## zinc-blende boron phosphide, -4.5% equibiaxial strain in (111), other strain components zero
PET-MAD-S 1.6 (machine-learned potential) results
energy relative to the unstrained cell: 75.69 meV/atom
mean in-plane stress, positive in tension: -25.36 GPa

## AlBN2 [R3m], +1% uniaxial strain along [0001]
GGA-PBEsol results
energy relative to the unstrained cell: 1.560 meV/atom
uniaxial stress, positive in tension: 6.314 GPa